formula  symmetry  experimental value  theory  result
monoclinic ScBr3Cl2  C2/m  -  r2SCAN+rVV10  theoretical density 3.53 g/cm³; energy relative to competing phases 37 meV/atom; cohesive energy 3.39 eV per atom
tetragonal Rh3Sn4  I41/a  -  r2SCAN  theoretical density 9.44 g/cm³; energy relative to competing phases 43 meV/atom; cohesive energy 4.61 eV per atom; electronic DOS g(E_F) 0.54 per eV per atom
cubic SrH2 (strontium hydride)  Fm-3m  SrH2 (Pnma): cohesive energy 2.69 eV per atom; SrH2 (distorted PbCl2 type, Pnma): density 3.27 g/cm³  r2SCAN  theoretical density 2.96 g/cm³; energy relative to competing phases 28 meV/atom; cohesive energy 2.79 eV per atom
Hf3Ru2Pd  P-3m1  -  r2SCAN  theoretical density 13.54 g/cm³; energy relative to competing phases 78 meV/atom; cohesive energy 6.69 eV per atom; electronic DOS g(E_F) 0.67 per eV per atom